Calculated properties

When InScN2 (R-3m) ((11-20)-plane biaxial strain: +3%) is calculated with PET-OMat-S (machine-learned potential), the total energy per atom referenced to zero strain is 24.23 meV atom⁻¹ and the mean in-plane stress σ_∥ (positive = tensile) is 10.22 GPa.